Simulation summary

compound, symmetry, system, theory, remark, result
tetragonal RhRu₂Ta, P4/mmm, -, BEEF-vdW, -, density of states N(E) averaged over approximately E_F ± 0.4 eV 0.965 states/eV per atom
monoclinic Pb₂SeO₄F₂, C2/c, -, PBEsol, -, transverse sound velocity v_t of the polycrystalline aggregate 1.536 km/s; elastic Debye temperature θ_D 209.3 K
alpha-cristobalite BeF₂, -, "neutral vacant F site, supercell of 48 atoms, under beryllium-rich conditions", r2SCAN, -, E_form 2.15 eV
monoclinic CrPO₅, Cc, "vanadium substituting for Cr, 1/4 substitution", PBEsol, -, ΔE_sub -2.21 eV
CuSn2, Fm-3m, "Pb substituting for Sn, 1 in 16", LDA, doubtful: it includes the strain energy of another functional's geometry, ΔE_sub 0.29 eV
Zn12SiGe5O24, P1, -, rigid-ion Morse (force field), doubtful: the cell isn't fully relaxed, atomic volume 13.1 Å3/atom
monoclinic Ti₃SiO₈, Cm, "neutral vacant O site (site 6 of 8), 36-atom supercell, elemental reference states", r2SCAN, -, E_form 5.24 eV
CaAuIn, Pnma, "(100) surface, 14.6 Å film", v2-sregTM, -, work function 2.90 eV
Ta5W4Ru, P4/mmm, "(110) surface, 9.0 Å film", rev-vdW-DF2, -, work function 5.02 eV
orthorhombic TlRbCsSb(010) surface, Imm2, 9.3 Å slab, HSE06, -, theoretical band gap 0.28 eV
HfZrB4, P6/mmm, -, HSE06, -, density of states N(E) averaged over approximately E_F ± 0.4 eV 0.080 states/eV per atom
tetragonal Co₈Fe, I4/mmm, -, MEAM (force field), -, c44 111.9 GPa; Hill-averaged Poisson ratio 0.318; polycrystalline longitudinal sound velocity 6.010 km/s; transverse sound velocity v_t of the polycrystalline aggregate 3.107 km/s; elastic Debye temperature θ_D 463.2 K
cubic FeTl₂LiF₆, Fm3̄m, "neutral vacant Tl site, periodic cell with 40 atoms", r2SCAN, -, average nearest-neighbor outward relaxation at the defect site 0.008 angstrom; maximum displacement of a host atom from its unrelaxed position 0.315 angstrom
tetragonal Ga₅IrHf, P4/mmm, -, PBEsol, -, enthalpy of formation -0.43 eV atom⁻¹
cubic InRuNb₆, Pm3̄, "Au substituting for Ru, 1/4 substitution", r2SCAN+SOC, -, density of states N(E) averaged over approximately E_F ± 0.4 eV 0.856 states/eV per atom
tetragonal SnRh₂Y, I4/mmm, -, r2SCAN, -, density of states N(E) averaged over approximately E_F ± 0.2 eV 0.375 states/eV per atom; mean magnitude of the group velocity on the Fermi surface 5.742 10⁵ m/s